{"compound": "α-cristobalite SiO2(101) with 4.9 single silanols per nm²", "system": "band of the O-H stretch of hydrogen-bonded OH bonded to Si (the higher in wavenumber of 2 such; one mode per cell) at the reacting site after the step O-H* + SiMe3(NEt2) → O-SiMe2(NEt2)* + CH4, 1.6 nm² cell", "method": "r2SCAN+rVV10", "remark": "such values missed their lab check in r2SCAN+rVV10; the product may have lower forms", "harmonic frequency ω [1/cm]": 3560, "harmonic wavenumber after deuteration (H → D) [1/cm]": 2595}
{"compound": "aqueous conversion of [Ce(C4H4O5)(H2O)6]⁺ (tricapped trigonal prismatic, doublet, ligand bound by 1 alcohol OH and 2 carboxyl O, protonated at coordinated alcohol O) to [Ce(C4H4O5)(H2O)7]⁺ (dodecahedral, doublet, ligand bound by 1 carboxyl O, protonated at alcohol O)", "system": "balanced by liquid water; ligand, in any protonation state: L-malate", "method": "r2SCAN-D4/SMD//B3LYP-D4 with no outer waters", "remark": "not checked against measurements; Ce's f orbital was held fixed, which can move it by several kJ/mol", "standard ΔG at 25 °C [kJ mol⁻¹]": 1.9}
{"compound": "rutile TiO2 supercell (16 formula units) with 1 Ga and 1 V substituting for Ti atoms", "system": "most stable of the configurations tested, unstressed, monoclinic Cm", "method": "DFT-PBEsol", "remark": "not checked against measurements", "lowest non-acoustic phonon frequency at the gamma point (48-atom cell, LO-TO splitting omitted) [1/cm]": 48, "frequency of the highest zone-center optical mode (48 atoms per cell, no LO/TO splitting) [1/cm]": 826}
{"compound": "O_i near the SiO2/GaN(1-100) interface", "system": "0.5 Å inside a-SiO2 from interface 1, Si coordination number 2 (q = 0) and 2 (q = -2)", "method": "DFT-HSE06", "remark": "one site in one model; shallow levels aren't counted; the defect moves or rebonds away from this site", "charge state with minimum formation energy at the GaN VBM [e]": 0.00, "lowest-energy charge state with the Fermi level at the GaN CBM [e]": -2}
{"compound": "wurtzite GaN", "system": "complex of a substitutional As impurity at the N site and a substitutional P impurity at the N site, charge 0, C1 symmetry, local vibrational mode: the 3rd highest of 3, mainly a stretch of Ga-P, in a phonon gap", "method": "DFT-r2SCAN", "remark": "its lab check passed, but had no case like this", "harmonic frequency ω [1/cm]": 474}
{"compound": "F-covered Si0.5Ge0.5(100) surface (2×1, 1 F on each dimer atom)", "system": "etch step F2(g) → F (on a further Ge) + F (on the site's neighbour Ge and a further Si), with the surface's Ge-Si parted (the first reaction of F2 near the Ge-Ge back bond of (*Ge)(*Si)(*SiF)GeF), near the site: one Ge that starts bonded to Si at 2.37, Ge at 2.43, Ge at 2.45 and Ge at 2.45 Å, 1.22 nm² cell", "method": "rev-vdW-DF2//r2SCAN+rVV10", "remark": "not checked against measurements; one random arrangement of the alloy", "ΔE_ads prior to reaction (< 0 when bound) [eV]": -0.16, "relative energy of the product (separated reactants = 0) [eV]": -5.07}
{"compound": "complex of one oxygen vacancy and 2 hydrogen atoms near the m-HfO2(001)/a-SiO2 interface", "system": "5.9 Å inside the m-HfO2 layer, measured from interface 1", "method": "DFT-HSE06", "remark": "one site in one model; the passivant doesn't stay bonded at the defect; not checked against measurements", "binding energy (positive if bound) relative to 2 free H atoms (Fermi level at the VBM of monoclinic HfO2) [eV]": 9.52}
{"compound": "Al(CH3)3 on the (111) surface of platinum", "method": "rev-vdW-DF2", "remark": "a bond is so stretched that an adsorbate may be little more than its pieces", "ΔE_ZPE upon adsorption [eV]": 0.1, "total net Bader charge summed over the adsorbate atoms [e]": 1.28, "work function change upon adsorption at one adsorbate per 1.29 nm² [eV]": -0.84, "highest harmonic wavenumber of the adsorbate [1/cm]": 3027}
{"compound": "Hf0.5Zr0.5O2, polar orthorhombic Pca21 structure, O sublattice 1.56% vacant with no charge compensation", "system": "(111) epitaxial film, biaxial strain of -2%, alloy modelled by one Hf16Zr16O63 SQS, spatially uniform switching by oxygen transit through the metal planes, via Pbcm", "method": "DFT (LDA)", "remark": "the same calculation in r2SCAN+rVV10 missed its lab check; real films switch at far lower fields", "ideal coercive field from the steepest point of the switching energy profile, forward [MV/cm]": 16.7, "backward-switching intrinsic E_c, from the steepest gradient of the energy–polarization path [MV/cm]": 15.7}
{"compound": "reaction Ir(MeCp)(chd)* + O* → Ir(cyclo[C(CH2)CHCHCHCH])(chd)* + OH* on Ir(211) precovered with 7.7 O per nm²", "system": "1.82 nm² cell, chd: 1,3-cyclohexadiene", "method": "optB88-vdW//rev-vdW-DF2", "remark": "the same calculation in rev-vdW-DF2 missed its lab check on clean surfaces' barriers; an adsorbate's ring lies on the surface, and has nearly left its metal; an adsorbed state may be short-lived; the barrier may be too low, as DFT didn't follow the whole path", "activation energy relative to the separately adsorbed reactants [eV]": 0.72}
{"compound": "the gas-phase protolysis NbH3Cp2 + CH3OH → NbH2(CH3O)Cp2 + H2", "method": "PW6B95-D3(BJ)//ωB97X-D3(BJ)", "remark": "the same calculation in ωB97M-V missed its lab check on activation energies", "singlet TS enthalpy relative to isolated reactants (T = 298 K) [kJ mol⁻¹]": 134.9}
{"compound": "CH3/Al3Ta(110) (Al termination, N(CH3)2 precoverage 3.6 nm⁻²)", "system": "supercell area of 1.4 nm²", "method": "rev-vdW-DF2", "total net Bader charge summed over the adsorbate atoms [e]": -0.75, "adsorption-induced work function shift Δφ [eV]": 0.15, "highest harmonic wavenumber of the adsorbate [1/cm]": 2994}